Simulation summary

Substitutional bismuth on the zirconium site (Bi_Zr) in a sheet of SnZrHfSe6 (1-in-4 replacement) was studied in PBEsol, where its work function equals 5.92 eV.
Within HSE06, the (11-20) surface of IrB3 (P-6m2) (slab thickness = 5.8 Å) (remark: doubtful) is found to have a work function of 5.73 eV.
Within LDA, a (10-10) thin film of In3RhCa3Ge2 (≈13-Å-thick layer with the outermost Ca substituted by Ba, indices in the ordered crystal's lattice basis) is found to have a work function of 1.85 eV.
The (0 0 1) surface of Cu5CoTi6 (C2/m) (slab thickness = 12.6 Å) was studied in PBEsol, where its work function equals 4.04 eV.
The (0 1 0) surface of Si4C3Ge (Pmn2_1) (slab thickness = 11.5 Å) was studied in PBEsol, where its work function equals 4.48 eV.
Within HSE06, the (10-11) surface of Yb5Si3 (P6_3/mcm) (slab thickness = 11.9 Å) is found to have a work function of 2.66 eV.
Within r2SCAN+SOC, the (1 0 1) surface of RhCaSi (P4/nmm) (slab thickness = 14.0 Å) is found to have a work function of 4.24 eV.
The (3 1 1) surface of Bi3Ba (Pm-3m) (slab thickness = 9.1 Å) was studied in HSE12s, where its work function equals 3.25 eV.